Calculated properties

Task: estimate the PBE+D3(BJ) result for the (010) surface of InAlGa2P4 (space group Cm) (4.0 Å film) (remark: doubtful: it includes the strain energy of another functional's geometry).
Answer: γ$_{surf}$ 0.75 J/m2